DFT results

| Crystal | Symmetry | Functional | Remark | Energy of mixing from Hf2SnS2Se4 and Zr2SnS2Se4 in the P3m1 structure [meV/atom] |
|---|---|---|---|---|
| Hf3ZrSn2S4Se8 | Cm | rev-vdW-DF2 | - | 0.972 |
| HfZr3Sn2S4Se8 | Cm | HSE06+D3(BJ) | doubtful: it includes the strain energy of another functional's geometry | 1.085 |